Simulation summary

[transition-state theory on optB88-vdW//r2SCAN+rVV10 (no better than guessing on published processes)] bare Si0.5Ge0.5(100), with buckled dimers (p(2×2)) versus amorphous SiO2 with 4.1 OH per nm², initial uptake of SiCl4 with no inhibitor, precursor at 10 Pa (remark: r2SCAN+rVV10 missed its lab check on sticking probabilities; first steps on ideal surfaces, not a film's selectivity; one patch of a glass that a learned potential made; the limits are for a further step that takes 1 s or no time; the reference surface relaxed to a lower form; the slab has a lower form; this approach missed its lab check on selectivity; uptake on bare SiGe is rough): upper limit of log10 of the uptake rate on bare SiGe over that on SiO2 (600 °C) = 4.3